Computed values

We ran r²SCAN+rVV10 on Ga6 Mo1 Nb1 (P4/mmm, no. 123) (in the NbMoAl6 lattice) and found that its electronic density of states near the Fermi level (within about 0.2 eV) is 0.167 states/eV per atom, its spin polarization ratio near the Fermi energy is 49.55 % and its maximum local spin moment is 0.793 μB.

When Nb6CoPt (Pm-3) is calculated with SCAN, the electronic density of states near the Fermi level (within about 0.2 eV) is 0.731 states/eV per atom, the spin polarization ratio near the Fermi energy is 13.06 % and the maximum local spin moment is 1.452 μB.

We ran rVV10 on Hf1 Si1 Te1 (P4/nmm, no. 129) (in the HfSiSe lattice) and found that its electronic density of states near the Fermi level (within about 0.2 eV) is 0.107 states/eV per atom.

When HfTa4Fe (C2/m) is calculated with AM05, the electronic density of states near the Fermi level (within about 0.2 eV) is 0.996 states/eV per atom, the spin polarization ratio near the Fermi energy is -0.80 % and the maximum local spin moment is 0.487 μB.

When Co1 Hf3 (Cmcm, no. 63) is calculated with hybrid DFT (HSE06), the electronic density of states near the Fermi level (within about 0.2 eV) is 0.877 states/eV per atom.

When VTa2TiN4 (P3m1) is calculated with rSCAN, the electronic density of states near the Fermi level (within about 0.2 eV) is 0.399 states/eV per atom.

When Pt3 Se4 Te2 (Cm, no. 8) (pressure: 4.5 GPa) is calculated with DFT-LDA, the electronic density of states near the Fermi level (within about 0.2 eV) is 0.342 states/eV per atom.

When Y3Tl (Pm-3m) (+1.5% biaxial strain in the (111) plane, other dimensions held) is calculated with TPSS, the electronic density of states near the Fermi level (within about 0.2 eV) is 1.532 states/eV per atom, the mean carrier speed at the Fermi energy is 2.223 10⁵ m/s, the E_strained − E_unstrained is 4.537 meV atom⁻¹ and the mean in-plane stress σ_∥ (positive = tensile) is 1.652 GPa.

When C1 Fe2 Ge2 Hf1 Y1 (Cm, no. 8) is calculated with SG4, the electronic density of states near the Fermi level (within about 0.2 eV) is 0.507 states/eV per atom.

We ran DFT (r2SCAN) on ScInCS (P2/m) (+1.5% uniaxial strain along [001], other dimensions held) and found that its electronic density of states near the Fermi level (within about 0.2 eV) is 0.122 states/eV per atom, its E_strained − E_unstrained is 2.394 meV atom⁻¹ and its uniaxial tensile stress (negative in compression) is 3.201 GPa.

We ran DFT (PBEsol) on Ge2 Ir1 Ni1 Si2 Zr4 (Cm, no. 8) and found that its electronic density of states near the Fermi level (within about 0.2 eV) is 0.511 states/eV per atom.

When NbRuIrCu (Pmmm) (+2.4% biaxial strain in the (001) plane) is calculated with revTPSS, the electronic density of states near the Fermi level (within about 0.2 eV) is 0.907 states/eV per atom, the mean carrier speed at the Fermi energy is 2.981 10⁵ m/s, the E_strained − E_unstrained is 17.49 meV atom⁻¹ and the mean in-plane stress σ_∥ (positive = tensile) is 8.236 GPa.

We ran BEEF-vdW on Mn1 Mo1 (P4/nmm, no. 129) (in the MnCr lattice) and found that its electronic density of states near the Fermi level (within about 0.2 eV) is 1.171 states/eV per atom, its mean carrier speed at the Fermi energy is 2.518 10⁵ m/s, its spin polarization ratio near the Fermi energy is 43.27 % and its maximum local spin moment is 1.000 μB.

We ran DFT (PBEsol) on Ag2CuIn (P3m1) (at 4 GPa) (remark: doubtful) and found that its electronic density of states near the Fermi level (within about 0.2 eV) is 0.266 states/eV per atom.

When Cu8 Pd1 (I4/mmm, no. 139) (-1.2% [001] uniaxial strain) is calculated with MVS (remark: doubtful: the k-mesh, or the interpolation on it, may be too coarse), the electronic density of states near the Fermi level (within about 0.2 eV) is 0.286 states/eV per atom.

We ran hybrid DFT (HSE06) on La3 Tl1 (Pm-3m, no. 221) and found that its electronic density of states near the Fermi level (within about 0.2 eV) is 1.141 states/eV per atom and its mean carrier speed at the Fermi energy is 3.407 10⁵ m/s.

We ran vdW-DF-cx on Ca1 Cu1 O2 (Cmmm, no. 65) (+1.5% [001] uniaxial strain) and found that its electronic density of states near the Fermi level (within about 0.2 eV) is 0.265 states/eV per atom.

When Ni3 P1 Sr4 (Pmm2, no. 25) is calculated with vdW-DF2, the electronic density of states near the Fermi level (within about 0.2 eV) is 0.549 states/eV per atom.

We ran AM05 on Ga1 N2 Ni1 Zr4 (P-6m2, no. 187) ((0001) in-plane biaxial strain of +1.5%) and found that its electronic density of states near the Fermi level (within about 0.2 eV) is 0.686 states/eV per atom.

We ran SCAN+rVV10 on Ti2Fe (I4/mmm) (+1% biaxial strain in the (110) plane) and found that its electronic density of states near the Fermi level (within about 0.2 eV) is 1.098 states/eV per atom and its mean carrier speed at the Fermi energy is 2.570 10⁵ m/s.

We ran r²SCAN+SOC on YTi2Ge4 (Immm) and found that its electronic density of states near the Fermi level (within about 0.2 eV) is 0.477 states/eV per atom.

When Ag2 Al5 Cu3 (Cm, no. 8) ((100) in-plane biaxial strain of -2.4%) is calculated with DFT (r2SCAN), the electronic density of states near the Fermi level (within about 0.2 eV) is 0.217 states/eV per atom and the mean in-plane stress σ_∥ (positive = tensile) is -5.434 GPa.

When As3 Ba2 P1 Ru4 (Amm2, no. 38) is calculated with WC, the electronic density of states near the Fermi level (within about 0.2 eV) is 0.366 states/eV per atom.

We ran DFT (r2SCAN) on Hg1 Ir1 S4 (P2/m, no. 10) and found that its electronic density of states near the Fermi level (within about 0.2 eV) is 0.444 states/eV per atom, its isotropic shear modulus μ (Hill approximation) is 26.07 GPa, its polycrystalline Young's modulus (Hill) is 68.68 GPa, its Poisson's ratio ν_H in the Hill approximation is 0.317, its speed of sound (longitudinal, polycrystalline) is 3.646 km s⁻¹ and its isotropic aggregate V_S is 1.886 km s⁻¹.